DFT results

According to r2SCAN meta-GGA, D022-Al3Mg (remark: metallic, and in good metals electrons carry most of the heat) has a Pugh ratio (K/G) of 1.84, a longitudinal elastic wave velocity (vl) of 7.13 km/s, a transverse sound velocity of 4.00 km/s, a mean sound velocity vm of 4.45 km/s, a Debye characteristic temperature of 512 K and a minimum lattice contribution to the thermal conductivity of 1.3 W/mK.

According to r2SCAN meta-GGA, Nb6RhPt (Pm-3) (remark: metallic, and in good metals electrons carry most of the heat) has a Pugh ratio (K/G) of 2.37, a longitudinal elastic wave velocity (vl) of 5.69 km/s, a transverse sound velocity of 2.96 km/s, a mean sound velocity vm of 3.31 km/s, a Debye characteristic temperature of 382 K and a minimum lattice contribution to the thermal conductivity of 0.97 W/mK.

According to r2SCAN meta-GGA, ZrMnFe (Amm2) (remark: metallic, and in good metals electrons carry most of the heat) has a Pugh ratio (K/G) of 1.40, a longitudinal elastic wave velocity (vl) of 5.40 km/s, a transverse sound velocity of 3.27 km/s, a mean sound velocity vm of 3.61 km/s, a Debye characteristic temperature of 430 K and a minimum lattice contribution to the thermal conductivity of 1.1 W/mK.

At the r2SCAN meta-GGA level, Ba4Au3In (Pmm2) (remark: metallic, and in good metals electrons carry most of the heat) shows a Pugh ratio (K/G) of 2.63, a longitudinal elastic wave velocity (vl) of 2.46 km/s, a transverse sound velocity of 1.23 km/s, a mean sound velocity vm of 1.38 km/s, a Debye characteristic temperature of 125 K and a minimum lattice contribution to the thermal conductivity of 0.25 W/mK.